{"formula": "Mg₄Zn₄S₇Se", "sg": "P3m1", "xc": "DFT-PBEsol", "electron effective mass [electron masses]": 0.19}
{"formula": "Ba5SrZrO8", "sg": "Immm", "xc": "DFT-HSE06", "remark": "doubtful: it includes the strain energy of another functional's geometry", "energy of mixing from Sr6ZrO8 and Ba6ZrO8 in the Fm-3m structure [meV/atom]": 11.75}
{"formula": "CdZn3S4", "sg": "Amm2", "case": "+1.6% biaxial strain in the (001) plane", "xc": "DFT (LDA)", "energy relative to the unstrained cell [meV/atom]": 2.357, "mean in-plane stress, positive in tension [GPa]": 1.255}
{"formula": "SbP3O4F4", "sg": "P1", "xc": "r²SCAN+D3(BJ)", "density [g/cm³]": 3.145, "mean distance to the nearest neighbour [Å]": 1.650, "lattice constant a [Å]": 5.261, "lattice constant b [Å]": 6.054, "lattice constant c [Å]": 6.981, "mean distance from the Sb site to its 3 nearest neighbours [Å]": 2.012}
{"formula": "Zn₂Sb", "sg": "P6₃/mmc", "xc": "DFT-PBEsol", "lowest optical phonon at the zone centre (negative if imaginary) [cm⁻¹]": 30.04}
{"formula": "ZnInPS", "sg": "R3m", "xc": "TASK", "electron effective mass [electron masses]": 0.20}
{"formula": "LaFe₂Al", "sg": "R-3m", "xc": "DFT-r2SCAN", "lowest optical phonon at the zone centre (negative if imaginary) [cm⁻¹]": 98.96}
{"formula": "In3GaSbPAs2", "sg": "Cm", "xc": "PET-MAD-S 1.6 (machine-learned potential)", "lowest optical phonon at the zone centre (negative if imaginary) [cm⁻¹]": 42.47}
{"formula": "Cu₃BiSe₄", "sg": "P-43m", "xc": "v2-sregTM", "density of states within about 0.2 eV of the Fermi level [states/eV per atom]": 0.619}
{"formula": "Au₂P₂Se₃S", "sg": "P1", "xc": "HISS", "remark": "doubtful", "calculated smallest direct gap [eV]": 1.033}
{"formula": "Na2H2ClF3", "sg": "Pm", "case": "+1.5% biaxial strain in the (001) plane", "xc": "DFT-PBEsol", "lowest optical phonon at the zone centre (negative if imaginary) [cm⁻¹]": 58.92}
{"formula": "Hf₂ZnIn", "sg": "P4/mmm", "xc": "DFT (LDA)", "density of states within about 0.2 eV of the Fermi level [states/eV per atom]": 0.820, "mean Fermi velocity [10⁵ m/s]": 3.297}